Simulation summary

When brittle cleavage along a (111) sheet of Pd solutes occupying Rh lattice sites in Rh (Fm-3m, #225) (4.0 Pd atoms/nm² (1 per 4 primitive surface cells), charge-neutral supercell, cleaved between atomic layers 2.19 Å apart) is calculated with r²SCAN+rVV10 on r²SCAN geometries (remark: not checked against measurements; r2SCAN probably overstates the clean faces' magnetism), the change in the rigid work of separation per Pd atom (from the pure crystal's) is -0.47 eV, the peak traction (in rigid separation, estimated at r2SCAN's peak opening) is 34.9 GPa and the relative change in the peak traction (from the pure crystal's, estimated at r2SCAN's peak opening) is -5.9 %.